Calculated properties

crystal, symmetry, theory, remark, net magnetic moment μ [Bohr magnetons per atom]
magnesium telluride (MgTe), "P4/nmm, No. 129", optB86b-vdW, -, 0.00
NaGa₃N₆, "Pmn2₁, No. 31", r²SCAN, -, 0.00
GeAs, Cmcm, r²SCAN, -, 0.00
In₆Hg₂MgP₅S₄, "I4̄m2, No. 119", r2SCAN+rVV10, -, 0.00
BIBO (BiB₃O₆), "C222₁, No. 20", HSE06, -, 0.00
Bi₃Po₄, "R3̄m, No. 166", r2SCAN+rVV10, -, 0.00
Ti₈N₇, "P4/mmm, No. 123", r²SCAN, the magnetic order is undecided, 0.02
Sn₂Be₄O₇, "P6₃mc, No. 186", r²SCAN, -, 0.00